Calculated properties

Formula & Symmetry & Case & Theory & Remark & Result \\
\hline
Zr$_{3}$InC$_{2}$ & No. 194 & - & DFT (r2SCAN) & - & formation energy per atom -0.92 eV/atom \\
SbP$_{2}$N$_{4}$ & No. 160 & - & r2SCAN+rVV10 & - & calculated density 4.09 g/cm³; cohesive energy per atom 4.45 eV/atom \\
Ti$_{2}$CuAu$_{2}$ & No. 139 & - & DFT (r2SCAN) & - & shear modulus 50 GPa; E-modulus 134 GPa \\
TaV$_{2}$C & No. 63 & - & DFT (r2SCAN) & - & calculated density 10.39 g/cm³; E$_{hull}$ (compound itself excluded from the hull) 51 meV atom⁻¹; cohesive energy per atom 6.64 eV/atom; electronic density of states at the Fermi level N(E$_{F}$) 0.36 per eV per atom \\
CaRh$_{3}$Te$_{6}$ & No. 162 & neutral Ca vacancy (VCa), Ca-rich regime & DFT (r2SCAN) & - & ΔE$_{f}$ 3.50 eV \\
scheelite SrWO4 & I41/a & - & HSEsol & - & calculated band-gap energy 6.15 eV \\
Mg2Zn & Ibam & (011) surface & DFT (r2SCAN) & - & vacuum work function 3.79 eV \\
Cs3Li2CuTe3 & Cmme & (001) surface & HSE06, as a correction to r2SCAN+rVV10 & - & ionization potential from the HSE06 hybrid functional 2.26 eV; HSE06 electron affinity of the most stable surface -0.07 eV \\
BeGa$_{2}$SnAs$_{4}$ & No. 31 & - & DFT (r2SCAN) & - & atomic volume 22.5 Å³ per atom \\
Ni3AuN & Pm-3m & - & OFR2 & the magnetic order is undecided & magnetic moment per atom 0.13 μ_B/atom \\
Y$_{6}$Ti$_{21}$C$_{26}$ & No. 225 & - & DFT (r2SCAN) & the magnetic order is undecided & largest atomic magnetic moment 0.02 μB; net magnetization 0.02 T; abs((N_↑ − N_↓)/(N_↑ + N_↓)) at E$_{F}$ 9 % \\
GaAlTe2 & Cmc21 & no spin & r2SCAN+rVV10 & - & atomic volume 31.1 Å³ per atom \\